Calculations on Fe7Ni (Cmmm, #65) with PBEsol yield a density of electronic states g(E) within roughly 0.2 eV on either side of the Fermi level of 1.010 states/eV per atom, a spin polarisation near the Fermi level of 19.43 % and a max. atomic spin moment ms of 2.345 μ_B. Calculations on Ni5Li2Sn (I4/mmm, #139) with HSE06 yield a density of electronic states g(E) within roughly 0.2 eV on either side of the Fermi level of 0.229 states/eV per atom. Calculations on Mn3GeTe4 (I-42m, #121) with PBEsol (remark: not the ground state) yield a density of electronic states g(E) within roughly 0.2 eV on either side of the Fermi level of 0.850 states/eV per atom, a spin polarisation near the Fermi level of -52.51 % and a max. atomic spin moment ms of 4.184 μ_B. With LDA, we obtain for Co3Sn2AgIn2 (R3m, #160) a density of electronic states g(E) within roughly 0.2 eV on either side of the Fermi level of 0.631 states/eV per atom, a spin polarisation near the Fermi level of 11.36 % and a max. atomic spin moment ms of 0.483 μ_B. Calculations on FePd6Mn (P4/mmm, #123) with PBEsol yield a density of electronic states g(E) within roughly 0.2 eV on either side of the Fermi level of 0.750 states/eV per atom, a spin polarisation near the Fermi level of -10.66 %, a max. atomic spin moment ms of 3.816 μ_B and a mL (most magnetic element) of 0.009 μ_B. With PBEsol, we obtain for CrIr3 (P63/mmc) (+2.25% uniaxial strain along [0001], other dimensions held) a density of electronic states g(E) within roughly 0.2 eV on either side of the Fermi level of 0.799 states/eV per atom, a spin polarisation near the Fermi level of 32.88 %, a max. atomic spin moment ms of 0.902 μ_B, a MCA energy (positive for easy-axis anisotropy) of -0.106 meV atom⁻¹, a volumetric magnetocrystalline anisotropy Kmc (positive for easy axis, negative for easy plane) of -1.240 MJ/m³ and a mL (most magnetic element) of 0.061 μ_B. With LDA (VWN), we obtain for VZnGa2 (I-4m2, #119) (+2.4% uniaxial strain along [001]) a density of electronic states g(E) within roughly 0.2 eV on either side of the Fermi level of 0.475 states/eV per atom and a Fermi-surface average of vF of 3.745 10⁵ m/s. With optB88-vdW, we obtain for PtSeTe (C2/m, #12) a density of electronic states g(E) within roughly 0.2 eV on either side of the Fermi level of 0.385 states/eV per atom. With r²SCAN, we obtain for Rh (R-3m) a density of electronic states g(E) within roughly 0.2 eV on either side of the Fermi level of 1.489 states/eV per atom and a Fermi-surface average of vF of 4.101 10⁵ m/s. Calculations on MnFe2Ge3 (Cmmm, #65) with HSE06 yield a density of electronic states g(E) within roughly 0.2 eV on either side of the Fermi level of 0.303 states/eV per atom, a spin polarisation near the Fermi level of 0.99 % and a max. atomic spin moment ms of 3.697 μ_B. Calculations on Ti2TaSe2Te4 (P3m1, #156) with r2SCAN+rVV10 yield a density of electronic states g(E) within roughly 0.2 eV on either side of the Fermi level of 0.634 states/eV per atom. Calculations on Hf5WZn2 (I4/mmm, #139) with LDA (remark: doubtful: it relaxed to a cell whose proportions differ from the given one's by over 8%) yield a density of electronic states g(E) within roughly 0.2 eV on either side of the Fermi level of 1.027 states/eV per atom. With LDA, we obtain for Ba2Pd2Al (Fdd2, #43) a density of electronic states g(E) within roughly 0.2 eV on either side of the Fermi level of 0.681 states/eV per atom. With BEEF-vdW, we obtain for CuInOTe (P4/nmm, #129) a density of electronic states g(E) within roughly 0.2 eV on either side of the Fermi level of 0.433 states/eV per atom. With r²SCAN, we obtain for Au2CuSb (P4/mmm, #123) a density of electronic states g(E) within roughly 0.2 eV on either side of the Fermi level of 0.321 states/eV per atom and a Fermi-surface average of vF of 8.256 10⁵ m/s. With HSEsol, we obtain for Ti2Ni4CdGa (P4/mmm) (remark: doubtful: the k-mesh, or the interpolation on it, may be too coarse) a density of electronic states g(E) within roughly 0.2 eV on either side of the Fermi level of 0.499 states/eV per atom. With WC, we obtain for Ti5Si (R32) (at 7.5 GPa) a density of electronic states g(E) within roughly 0.2 eV on either side of the Fermi level of 0.916 states/eV per atom. Calculations on BiVO3 (R3c, #161) with PBEsol yield a density of electronic states g(E) within roughly 0.2 eV on either side of the Fermi level of 0.640 states/eV per atom, a spin polarisation near the Fermi level of 99.73 % and a max. atomic spin moment ms of 1.767 μ_B. With r²SCAN, we obtain for TiMo4In (F-43m, #216) a density of electronic states g(E) within roughly 0.2 eV on either side of the Fermi level of 0.816 states/eV per atom, an isotropic shear modulus μ (Hill approximation) of 71.14 GPa, a VRH-averaged elastic modulus E of 189.9 GPa, a C11 of 262.4 GPa, a C12 of 155.6 GPa and a C44 of 86.19 GPa. With OFR2, we obtain for CoCr2Se4 (C2/m) (+3% biaxial strain in the (001) plane, other dimensions held) a density of electronic states g(E) within roughly 0.2 eV on either side of the Fermi level of 0.377 states/eV per atom, a spin polarisation near the Fermi level of 72.76 % and a max. atomic spin moment ms of 3.057 μ_B. With HSE06, we obtain for AgIn2LaBi2 (P-3m1, #164) (on the lattice of AgLi2LaBi2) a density of electronic states g(E) within roughly 0.2 eV on either side of the Fermi level of 0.454 states/eV per atom. Calculations on Ba2IrO4 (I4/mmm, #139) with BEEF-vdW yield a density of electronic states g(E) within roughly 0.2 eV on either side of the Fermi level of 0.597 states/eV per atom. With PBEsol, we obtain for Ag4AuIn3 (P2/m, #10) a density of electronic states g(E) within roughly 0.2 eV on either side of the Fermi level of 0.284 states/eV per atom. Calculations on TaNb4Ru5 (P2/m, #10) (+2.4% uniaxial strain along [001], other dimensions held) with revTPSS yield a density of electronic states g(E) within roughly 0.2 eV on either side of the Fermi level of 0.678 states/eV per atom. Calculations on MnRu5Ga4 (P4/mmm, #123) with r²SCAN yield a density of electronic states g(E) within roughly 0.2 eV on either side of the Fermi level of 0.652 states/eV per atom, a spin polarisation near the Fermi level of 33.52 %, an isotropic shear modulus μ (Hill approximation) of 111.2 GPa, a VRH-averaged elastic modulus E of 285.7 GPa, a C11 of 336.4 GPa and a C12 of 160.8 GPa. Calculations on Nb2ZrSeTe5 (P3m1) (+2.4% biaxial strain in the (0001) plane) with optB88-vdW yield a density of electronic states g(E) within roughly 0.2 eV on either side of the Fermi level of 0.714 states/eV per atom. Calculations on Cd3SnO (Pm-3m) (on the lattice of Ca3SnO) with HSE06 yield a density of electronic states g(E) within roughly 0.2 eV on either side of the Fermi level of 0.334 states/eV per atom. With r²SCAN, we obtain for BaAg2Sn3 (P6/mmm, #191) a density of electronic states g(E) within roughly 0.2 eV on either side of the Fermi level of 0.399 states/eV per atom. With PBEsol, we obtain for Ag3Cu2NiIn2 (R3m, #160) a density of electronic states g(E) within roughly 0.2 eV on either side of the Fermi level of 0.304 states/eV per atom. With r2SCAN+rVV10, we obtain for SiMnSe4 (C2/m) (-0.5% biaxial strain in the (100) plane) a density of electronic states g(E) within roughly 0.2 eV on either side of the Fermi level of 0.122 states/eV per atom, a spin polarisation near the Fermi level of 18.90 %, a max. atomic spin moment ms of 3.232 μ_B, an elastic strain energy of 0.423 meV atom⁻¹ and an avg. in-plane stress (+ = tension) of -0.712 GPa. With TPSS, we obtain for V2Se (P4/nmm, #129) a density of electronic states g(E) within roughly 0.2 eV on either side of the Fermi level of 0.813 states/eV per atom. Calculations on Zr2Sn (P4/nmm, #129) with r²SCAN yield a density of electronic states g(E) within roughly 0.2 eV on either side of the Fermi level of 0.735 states/eV per atom, an isotropic shear modulus μ (Hill approximation) of 36.66 GPa, a VRH-averaged elastic modulus E of 98.48 GPa, a C11 of 120.3 GPa, a C12 of 98.55 GPa and a C13 of 76.81 GPa.